Within PBEsol, La1 Y1 [R3m, rhombohedral] (remark: doubtful: it includes the strain energy of another functional's geometry) is found to have an E<sub>f</sub> of 0.01 eV per atom.
ilmenite CdSnO3 [R-3] was studied in r2SCAN+rVV10 (remark: doubtful: it includes the strain energy of another functional's geometry), where its E<sub>f</sub> equals -1.76 eV per atom.
Within PBEsol, Al2 As1 Ga2 N2 P1 [P2, monoclinic] (remark: doubtful: it includes the strain energy of another functional's geometry) is found to have an E<sub>f</sub> of -0.43 eV per atom.
In3 Pt2 Sn1 [R3m, rhombohedral] was studied in PBEsol, where its E<sub>f</sub> equals -0.44 eV per atom.
Within PBE, FeB-type HfSi is found to have an E<sub>f</sub> of -0.81 eV per atom. As measured, it has a formation enthalpy of -142 kJ/mol (298 K).
Within PBEsol, Ba4Te3Se [Pm-3m] is found to have an E<sub>f</sub> of -1.81 eV per atom.
Within PET-OMat-S (machine-learned potential), S3 Si1 Zn1 [R3m, rhombohedral] (remark: doubtful: it includes the strain energy of another functional's geometry) is found to have an E<sub>f</sub> of -0.43 eV per atom.
Fe2Co3Ni3 [P-4m2] was studied in revPBE (remark: doubtful: it includes the strain energy of another functional's geometry), where its E<sub>f</sub> equals -0.05 eV per atom.
Nb1 Si2 Ti1 [Cmmm, orthorhombic] was studied in LDA (remark: doubtful: it includes the strain energy of another functional's geometry), where its E<sub>f</sub> equals -0.50 eV per atom.
Within PET-MAD-S 1.6 (machine-learned potential), Cd6TeSSe4 [Cm] is found to have an E<sub>f</sub> of -0.73 eV per atom.
Bi1 Ga1 In1 Sb1 [R3m, rhombohedral] was studied in LDA, where its E<sub>f</sub> equals 0.00 eV per atom.
Within r2SCAN, Mg1 O2 Zn1 [P3m1, trigonal] (remark: doubtful: it includes the strain energy of another functional's geometry) is found to have an E<sub>f</sub> of -2.29 eV per atom.